Simulation summary

* ordered GaTe0.5Se0.5 (space group R3m), atomically thin sheet, 2 layers: HSE06@PBE (remark: doubtful) electron affinity χ 3.62 eV